[r2SCAN ΔSCF on r2SCAN+rVV10 geometries] HfO2(001) (monoclinic, clean surface), surface Hf atom (bonded to 5 O, and to S of the adsorbate; 0.8 Å below the adsorbate-free surface's top heavy atom) beside intact adsorbed H2S, coverage 0.95 per nm² (remark: its lab check passed, but had no case like this; the surface is metastable, as it has a lower form; its calibration, in a metal, may not carry over; at best metastable, as a reacted form is lower; less sure for a transition metal in a compound): core-level Hf 4f7/2 binding energy (from the vacuum level of the adsorbate-free surface, calibrated to one measured line) = 22.10 eV